Computed values

Within ωB97M-V/SMD//B3LYP-D4, Si–O scission (cluster: Si(CH3)2(OH)-OSi(OH)3, model for: low-k OSG, etchant: aq. OH⁻) (3 extra explicit H2O, [etchant] = 1 M, associative pathway) (remark: this method missed its lab check) is found to have an E_elec(RC) rel. to isolated reactants of -102.0 kJ/mol, an electronic energy of TS1 (Si–O bond formation) relative to the isolated reactants of -31.2 kJ/mol, an electronic energy of the intermediate (IM, adduct) relative to the separated-reactant asymptote of -47.8 kJ/mol, a second-step (Si–O bond scission) transition-state electronic energy relative to the reactants at infinite separation of -34.7 kJ/mol and an electronic energy of the post-reactive complex measured from the reactants at infinite separation of -86.9 kJ/mol.

the wet chemical oxidation of the Ge-Si bond in SiGe (cluster model Ge(OH)2F-SiH3) by HO2⁻ in water (1 M etchant, +3 explicit H2O, multi-step oxidation) was studied in ωB97M-V/SMD//B3LYP-D4 (remark: this method missed its lab check), where its E_elec(RC) rel. to isolated reactants equals -67.0 kJ/mol, its electronic energy of INT1 (adduct) relative to the isolated reactants equals -95.8 kJ/mol, its electronic energy of the second transition state relative to the separated reactants (Si-O forms and Ge-O breaks) equals -63.0 kJ/mol, its electronic energy of the second intermediate relative to the separated reactants (with the bond whole) equals -79.9 kJ/mol, its ΔE_el of the Ge–Si bond-breaking transition state TS3 vs. separated reactants equals -76.7 kJ/mol and its electronic energy of the third intermediate relative to the separated reactants (with the bond broken and nothing in its place) equals -151.2 kJ/mol.

the aqueous cleavage of the Si-Ge bond of Si(GeH3)2F-GeH3 (a cluster model of SiGe) by water (3 further explicit waters, in pure water, associative path) was studied in ωB97M-V/SMD//B3LYP-D4 (remark: this method missed its lab check), where its E_elec(RC) rel. to isolated reactants equals -30.8 kJ/mol, its electronic energy change from the isolated reactants to the first TS (silicon–oxygen bond formation and 2 hydrogen transfers) equals 23.7 kJ/mol, its electronic energy of INT1 (adduct) relative to the isolated reactants equals 22.8 kJ/mol, its second-step (Si–Ge bond scission) transition-state electronic energy relative to the reactants at infinite separation equals 34.5 kJ/mol, its electronic energy change from the isolated reactants to the second intermediate (bond cleaved, center bearing a new group) equals 31.6 kJ/mol and its ΔE_elec of the third TS (2 H transfers) relative to the isolated reactants equals 42.7 kJ/mol.

Within ωB97M-V/SMD//B3LYP-D4, the aqueous cleavage of the In-N bond of In(OH)2(H2O)-NHIn(OH)2(H2O) (a cluster model of InN) by H3PO4 (3 further explicit waters, etchant at 1 mol/L, a path on which the metal first binds the new group) (remark: this method missed its lab check; includes the metal's uptake of water; the metal may hold too few waters; forms with a further bridge, which can be much lower, were left out) is found to have an E_elec(RC) rel. to isolated reactants of -161.6 kJ/mol, an electronic energy of TS1 (In–O bond formation) relative to the isolated reactants of -138.3 kJ/mol, an electronic energy ΔE of intermediate 1 (bond unbroken, new ligand other than H₂O on the metal centre) with respect to the free reactants of -184.5 kJ/mol, a relative electronic energy of TS2 (In–O bond forming, separated reactants = 0) of -150.5 kJ/mol, a second-intermediate electronic energy (bond not yet cleaved, incoming non-water group coordinated to the metal, zero at infinitely separated reactants) of -168.1 kJ/mol and a ΔE‡_elec (separated reactants → TS3, In–N bond rupture with H transfer) of -93.7 kJ/mol.

Within ωB97M-V/SMD//B3LYP-D4, the aqueous cleavage of the Si-Si bond of Si(SiH3)(CH3)(OH)-SiH3 (a cluster model of silicon with carbon) by OH⁻ (3 extra explicit H2O, [etchant] = 1 M, associative pathway) (remark: this method missed its lab check) is found to have an E_elec(RC) rel. to isolated reactants of -72.3 kJ/mol, a relative electronic energy of TS1 (Si–O formation and H transfer, separated reactants set to zero) of -15.8 kJ/mol, an electronic energy of INT1 (adduct) relative to the isolated reactants of -42.7 kJ/mol, a TS2 electronic energy referenced to the free reactants (Si-Si bond-breaking step) of -16.4 kJ/mol, an electronic energy change from the isolated reactants to the second intermediate (bond cleaved, center bearing a new group) of -79.4 kJ/mol and an electronic energy ΔE of the third TS (transfer of H) measured from the isolated reactants of -61.0 kJ/mol.

Within ωB97M-V/SMD//B3LYP-D4, Si-O bond breaking by H2PO4⁻(aq) in SiO2 modeled as a SiF3-OSi(OH)3 cluster (3 extra explicit H2O, [etchant] = 1 M, associative pathway) (remark: this method missed its lab check) is found to have an E_elec(RC) rel. to isolated reactants of -67.6 kJ/mol, an electronic energy of INT1 (adduct) relative to the isolated reactants of -100.3 kJ/mol, a relative electronic energy of TS2 (Si–O bond forming, separated reactants = 0) of -79.5 kJ/mol, an electronic energy ΔE of intermediate 2 (adduct) referenced to the free reactants of -97.9 kJ/mol, an electronic energy ΔE of the third TS (transfer of H) measured from the isolated reactants of -80.4 kJ/mol and an IM3 adduct electronic energy (vs. free reactants) of -81.7 kJ/mol.

the aqueous cleavage of the Si-O bond of Si(OCH3)2(CH2OC(O)(CH2CH2CH3))-OCH3 by OH⁻ (3 extra explicit H2O, [etchant] = 1 M, associative pathway) was studied in ωB97M-V/SMD//B3LYP-D4 (remark: this method missed its lab check), where its E_elec(RC) rel. to isolated reactants equals -39.1 kJ/mol, its relative electronic energy of TS1 (Si–O formation and H transfer, separated reactants set to zero) equals -23.2 kJ/mol, its electronic energy of the intermediate (IM, adduct) relative to the separated-reactant asymptote equals -78.2 kJ/mol, its ΔE(TS2, Si–O cleavage + H transfer) vs. separated reactants equals -42.5 kJ/mol and its electronic energy of the post-reactive complex measured from the reactants at infinite separation equals -96.8 kJ/mol.

Within ωB97M-V/SMD//B3LYP-D4, the aqueous cleavage of the Si-O bond of Si(CH3)3-OSi(OH)3 (a cluster model of a silylated oxide or low-k film) by HO2⁻ (keeping its O-O bond) (3 extra explicit H2O, [etchant] = 1 M, associative pathway) (remark: this method missed its lab check) is found to have an E_elec(RC) rel. to isolated reactants of -82.5 kJ/mol, an electronic energy of TS1 (Si–O bond formation) relative to the isolated reactants of -16.6 kJ/mol, an electronic energy of the intermediate (IM, adduct) relative to the separated-reactant asymptote of -22.3 kJ/mol, a second-step (Si–O bond scission) transition-state electronic energy relative to the reactants at infinite separation of -13.5 kJ/mol and an electronic energy of the post-reactive complex measured from the reactants at infinite separation of -58.3 kJ/mol.

Within ωB97M-V/SMD//B3LYP-D4, the aqueous reaction of water with the Y2O3 model cluster Y(OH)F(H2O)-OY(OH)2(H2O) that breaks the Y–O bond (hydrolysis in pure water, 3 additional explicit water molecules) (remark: this method missed its lab check; includes the metal's uptake of water; the metal may hold too few waters; forms with a further bridge, which can be much lower, were left out) is found to have an E_elec(RC) rel. to isolated reactants of -139.6 kJ/mol, a ΔE_elec(TS, Y–O cleavage) vs. separated reactants of -100.0 kJ/mol and an electronic energy of the post-reactive complex measured from the reactants at infinite separation of -112.6 kJ/mol.

the combined attack of HF and H3O⁺ on a Si(CH3)(OH)2-NHSiH3 cluster representing SiCN with Si–N bond rupture in aqueous medium (extra explicit H2O: 3, etchant: 1 mol/L, preassociated, mechanism: associative) was studied in ωB97M-V/SMD//B3LYP-D4 (remark: this method missed its lab check), where its E_elec(RC) rel. to isolated reactants equals -63.6 kJ/mol, its electronic energy change from the isolated reactants to the first TS (silicon–fluorine bond formation and 2 hydrogen transfers) equals -48.0 kJ/mol, its electronic energy of INT1 (adduct) relative to the isolated reactants equals -96.2 kJ/mol, its E_el(TS2, H transfer) − E_el(separated reactants) equals -78.5 kJ/mol, its electronic energy ΔE of intermediate 2 (adduct) referenced to the free reactants equals -79.1 kJ/mol and its ΔE‡_elec (separated reactants → TS3, Si–N bond rupture with H transfer) equals -60.6 kJ/mol.

the rupture of the Si–N bond of SiF3-N(SiH3)2 (a molecular model of silicon nitride) by a water molecule aided by the H2PO4⁻ anion under aqueous conditions (3 extra explicit H2O, [etchant] = 1 M, associative pathway) was studied in ωB97M-V/SMD//B3LYP-D4 (remark: this method missed its lab check), where its E_elec(RC) rel. to isolated reactants equals -30.4 kJ/mol, its relative electronic energy of TS1 (Si–O formation and H transfer, separated reactants set to zero) equals -29.6 kJ/mol, its electronic energy of INT1 (adduct) relative to the isolated reactants equals -83.1 kJ/mol, its relative electronic energy of TS2 (Si–O bond forming, separated reactants = 0) equals -56.0 kJ/mol, its electronic energy ΔE of intermediate 2 (adduct) referenced to the free reactants equals -75.0 kJ/mol and its ΔE‡_elec (separated reactants → TS3, Si–O bond rupture with H transfer) equals -44.0 kJ/mol.

the cleavage of the B–O bond in the [B(OH)3-OH]⁻ anion by aqueous HF (dissociative mechanism, 3 additional explicit waters, etchant concentration 1 mol/L) was studied in ωB97M-V/SMD//B3LYP-D4 (remark: this method missed its lab check), where its E_elec(RC) rel. to isolated reactants equals -58.7 kJ/mol, its electronic energy of the first transition state relative to the separated reactants (B-O breaks) equals -54.3 kJ/mol, its electronic energy of the intermediate relative to the separated reactants (with the bond broken and nothing in its place) equals -87.1 kJ/mol, its relative electronic energy of TS2 (B–F bond forming, separated reactants = 0) equals -53.6 kJ/mol and its electronic energy of the post-reactive complex measured from the reactants at infinite separation equals -80.6 kJ/mol.

the cleavage of the Si-O bond in the HSQ model cluster SiH2(OH)-OSiH3 by aqueous F⁻ (3 extra explicit H2O, [etchant] = 1 M, associative pathway) was studied in ωB97M-V/SMD//B3LYP-D4 (remark: this method missed its lab check), where its E_elec(RC) rel. to isolated reactants equals -45.6 kJ/mol, its electronic energy of TS1 (Si–F bond formation) relative to the isolated reactants equals -29.5 kJ/mol, its electronic energy of the intermediate (IM, adduct) relative to the separated-reactant asymptote equals -52.7 kJ/mol and its electronic energy of the post-reactive complex measured from the reactants at infinite separation equals -29.7 kJ/mol.

Within ωB97M-V/SMD//B3LYP-D4, the aqueous cleavage of the Si-H bond of SiH(SiH3)2-H (a cluster model of silicon) by acid hydrolysis with H3O⁺ (1 M etchant, +3 explicit H2O, direct reaction, no adduct formed) (remark: this method missed its lab check; probably too high, as the hydronium must stay beside the bond) is found to have an E_elec(RC) rel. to isolated reactants of -19.0 kJ/mol, an electronic energy of the transition state relative to the separated reactants (Si-O forms, Si-H breaks and 2 H transfers) of 80.5 kJ/mol and an electronic energy of the post-reactive complex measured from the reactants at infinite separation of -34.4 kJ/mol.

Within ωB97M-V/SMD//B3LYP-D4, the aqueous cleavage of the Si-H bond of Si(SiH3)3-H (a cluster model of silicon) by HF with acetic acid (microsolvated by 3 additional H2O, c(preassociated etchant) = 1 mol/L, direct path without an adduct) (remark: this method missed its lab check) is found to have an E_elec(RC) rel. to isolated reactants of -29.8 kJ/mol, an electronic energy of the transition state relative to the separated reactants (Si-F forms, Si-H breaks and 5 H transfers) of 42.6 kJ/mol and an electronic energy of the post-reactive complex measured from the reactants at infinite separation of -60.6 kJ/mol.

the aqueous cleavage of the Si-Si bond of SiH2(OH)-SiH2PH2 (a cluster model of phosphorus-doped silicon) by water (3 further explicit waters, in pure water, direct path with no adduct) was studied in ωB97M-V/SMD//B3LYP-D4 (remark: this method missed its lab check), where its E_elec(RC) rel. to isolated reactants equals -26.4 kJ/mol, its electronic energy of the first transition state relative to the separated reactants (Si-O forms, Si-Si breaks and H transfer) equals 54.4 kJ/mol, its relative electronic energy of the bond-cleaved intermediate with a new group on the central atom (separated reactants as zero) equals 30.9 kJ/mol, its E_el(TS2, H transfer) − E_el(separated reactants) equals 45.5 kJ/mol and its electronic energy of the post-reactive complex measured from the reactants at infinite separation equals -129.1 kJ/mol.

In-O bond breaking by HF2⁻(aq) in In2O3 modeled as an In(OH)F(H2O)-OIn(OH)2(H2O) cluster (with 3 extra explicit water molecules and 1 M etchant, route where the new group first attaches to the metal) was studied in ωB97M-V/SMD//B3LYP-D4 (remark: this method missed its lab check; includes the metal's uptake of water; the metal may hold too few waters; forms with a further bridge, which can be much lower, were left out), where its E_elec(RC) rel. to isolated reactants equals -159.6 kJ/mol, its electronic energy of the first transition state relative to the separated reactants (In-F forms and In-O breaks) equals -125.8 kJ/mol, its electronic energy of the intermediate (bond intact, new non-water ligand on the metal) relative to separated reactants equals -176.7 kJ/mol, its second-step (In–O bond scission) transition-state electronic energy relative to the reactants at infinite separation equals -132.7 kJ/mol and its electronic energy of the post-reactive complex measured from the reactants at infinite separation equals -135.6 kJ/mol.

the aqueous cleavage of the Si-O bond of SiF3-OGe(OH)3 (a cluster model of SiGe's oxide) by HF2⁻ (3 further explicit waters, etchant at 1 mol/L, associative path) was studied in ωB97M-V/SMD//B3LYP-D4 (remark: this method missed its lab check), where its E_elec(RC) rel. to isolated reactants equals -59.7 kJ/mol, its electronic energy of INT1 (adduct) relative to the isolated reactants equals -102.3 kJ/mol, its electronic energy of the second transition state relative to the separated reactants (Si-F forms and 4 H transfers) equals -85.7 kJ/mol, its electronic energy ΔE of intermediate 2 (adduct) referenced to the free reactants equals -140.1 kJ/mol, its ΔE_el of the Si–O bond-breaking transition state TS3 vs. separated reactants equals -111.5 kJ/mol and its electronic energy of the post-reactive complex measured from the reactants at infinite separation equals -144.8 kJ/mol.

Within ωB97M-V/SMD//B3LYP-D4, GeH(SiH3)2-H + HF2⁻ (aqueous Ge-H cleavage, SiGe cluster model) (1 M etchant, +3 explicit H2O, direct reaction, no adduct formed) (remark: this method missed its lab check) is found to have an E_elec(RC) rel. to isolated reactants of -20.8 kJ/mol, an electronic energy of the transition state relative to the separated reactants (2 Ge-F bonds form, Ge-H breaks and H transfer) of 81.5 kJ/mol and an electronic energy of the post-reactive complex measured from the reactants at infinite separation of -17.3 kJ/mol.

the aqueous cleavage of the Ge-Si bond of Ge(SiH3)(OH)2-SiH3 (a cluster model of SiGe) by acid hydrolysis with H3O⁺ (3 further explicit waters, etchant at 1 mol/L, direct path with no adduct) was studied in ωB97M-V/SMD//B3LYP-D4 (remark: this method missed its lab check; probably too high, as the hydronium must stay beside the bond), where its E_elec(RC) rel. to isolated reactants equals -48.1 kJ/mol, its electronic energy of the transition state relative to the separated reactants (Ge-O forms, Ge-Si breaks and 3 H transfers) equals 128.2 kJ/mol and its electronic energy of the post-reactive complex measured from the reactants at infinite separation equals -61.0 kJ/mol.

the aqueous cleavage of the Sn-O bond of Sn(OH)3-OSn(OH)3 (a cluster model of SnO2) by HF2⁻ (no further explicit waters, etchant at 1 mol/L, a path on which the metal first binds the new group) was studied in ωB97M-V/SMD//B3LYP-D4 (remark: this method missed its lab check; includes the metal's uptake of water; the metal may hold too few waters; with so few waters the separated reactants lie too high, so the etchant seems too reactive; forms with a further bridge, which can be much lower, were left out), where its E_elec(RC) rel. to isolated reactants equals -66.1 kJ/mol, its relative electronic energy of TS1 (Sn–F formation and H transfer, separated reactants set to zero) equals -57.8 kJ/mol, its electronic energy of the intermediate (bond intact, new non-water ligand on the metal) relative to separated reactants equals -108.1 kJ/mol, its ΔE(TS2, Sn–O cleavage + H transfer) vs. separated reactants equals -50.3 kJ/mol and its electronic energy of the post-reactive complex measured from the reactants at infinite separation equals -137.6 kJ/mol.

the aqueous oxidation of the Ge-Ge bond of GeH2(GeH3)-GeH3 (a cluster model of germanium) by peracetic acid with HF (one-step oxidation mechanism, with 3 additional explicit waters, etchant as a preformed complex at 1 M) was studied in ωB97M-V/SMD//B3LYP-D4 (remark: this method missed its lab check), where its E_elec(RC) rel. to isolated reactants equals -23.5 kJ/mol and its electronic energy of the post-reactive complex measured from the reactants at infinite separation equals -409.3 kJ/mol.

Within ωB97M-V/SMD//B3LYP-D4, the aqueous cleavage of the Ge-H bond of GeH(SiH3)2-H (a cluster model of SiGe) by water (3 further explicit waters, in pure water, direct path with no adduct) (remark: this method missed its lab check) is found to have an E_elec(RC) rel. to isolated reactants of -19.3 kJ/mol, an electronic energy of the transition state relative to the separated reactants (Ge-O forms, Ge-H breaks and 4 H transfers) of 149.7 kJ/mol and an electronic energy of the post-reactive complex measured from the reactants at infinite separation of 6.7 kJ/mol.

the aqueous cleavage of the Si-Cl bond of Si(SiH3)3-Cl (a cluster model of silicon after a halogen's etch) by water (helped by F⁻) (3 further explicit waters, etchant at 1 mol/L, direct path with no adduct) was studied in ωB97M-V/SMD//B3LYP-D4 (remark: this method missed its lab check), where its E_elec(RC) rel. to isolated reactants equals -36.7 kJ/mol and its electronic energy of the post-reactive complex measured from the reactants at infinite separation equals -71.4 kJ/mol.